DFT results

RbLiThCl$_6$ in P-31c by r²SCAN+rVV10 → splitting of the top two valence bands 0.00 eV
ordered PbSe$_{0.25}$S$_{0.75}$ in Cmmm by r²SCAN+rVV10 → splitting of the top two valence bands 0.03 eV
Lu3TaO7 in P-1 by r²SCAN → splitting of the top two valence bands 0.06 eV
cubic perovskite thallium magnesium fluoride by r²SCAN → splitting of the top two valence bands 2.01 eV
LiZrRhGe in F-43m by r²SCAN → splitting of the top two valence bands 0.00 eV
Cs$_{10}$O$_3$Br$_4$ in I4/mmm by r²SCAN+rVV10 → splitting of the top two valence bands 0.00 eV
Cs$_2$RbBr$_3$ in Immm by r²SCAN+rVV10 → splitting of the top two valence bands 0.00 eV
NaYW$_2$O$_8$ in I-4 by r²SCAN → splitting of the top two valence bands 0.00 eV
C$_{17}$H$_{10}$AgF$_5$N$_4$O$_2$ in P-1 by r²SCAN+rVV10 → splitting of the top two valence bands 0.12 eV
Li$_2$TlInTe$_4$ in I-4 by r²SCAN+rVV10 → splitting of the top two valence bands 0.01 eV
Na$_3$LiZr$_3$Se$_8$ in R-3m by r²SCAN → splitting of the top two valence bands 0.34 eV
Cs2H2Te in C2/c by r²SCAN+rVV10 → splitting of the top two valence bands 0.00 eV
BaGa(BO$_3$)F$_2$ in P6$_3$/m by r²SCAN → splitting of the top two valence bands 0.00 eV
Pb$_2$SCl$_2$ in P-3m1 by r²SCAN+rVV10 → splitting of the top two valence bands 1.06 eV
C$_{14}$H$_{12}$O$_4$S in Cc by r²SCAN+rVV10 → splitting of the top two valence bands 0.00 eV
ordered Sr$_2$MgW$_{0.4}$Mo$_{0.6}$O$_6$ in C2/m by r²SCAN → splitting of the top two valence bands 0.00 eV
RbTa(PO$_4$)$_2$ in P-3 by r²SCAN → splitting of the top two valence bands 0.00 eV
C$_4$H$_{10}$Sb in P-1 by r²SCAN+rVV10 → splitting of the top two valence bands 0.05 eV
CsGaSbH in P3m1 by r²SCAN+rVV10 → splitting of the top two valence bands 0.00 eV
Rb2PmDySe4 in P2/m by r²SCAN+rVV10 → splitting of the top two valence bands 0.00 eV
SrBi$_2$F$_8$ in C2/m by r²SCAN → splitting of the top two valence bands 0.27 eV
K$_4$Mo$_2$O$_6$S$_2$·3H$_2$O in C2/c by r²SCAN → splitting of the top two valence bands 0.00 eV
orthorhombic Er1 F5 Tl2 in Immm by r²SCAN → splitting of the top two valence bands 0.51 eV
Ti6O11(OH)2 in C2/m by r²SCAN → splitting of the top two valence bands 0.00 eV
Cs$_2$LiAcCl$_6$ in Fm-3m by r²SCAN+rVV10 → splitting of the top two valence bands 0.00 eV
TlSbH$_2$Cl$_8$ in P-1 by r²SCAN+rVV10 → splitting of the top two valence bands 0.02 eV
BaMg$_2$Bi$_2$ in P-3m1 by r²SCAN+rVV10 → splitting of the top two valence bands 0.00 eV
KLiCdS$_2$ in C2/m by r²SCAN+rVV10 → splitting of the top two valence bands 0.00 eV
Sr$_2$TiSnO$_6$ in C2/m by r²SCAN → splitting of the top two valence bands 0.04 eV
In$_2$GaBr$_3$ in Immm by r²SCAN+rVV10 → splitting of the top two valence bands 0.90 eV
Sr$_2$Zn$_2$As$_3$ in C2/m by r²SCAN → splitting of the top two valence bands 0.42 eV
K$_4$Hf$_5$O$_{12}$ in P-3m1 by r²SCAN → splitting of the top two valence bands 0.12 eV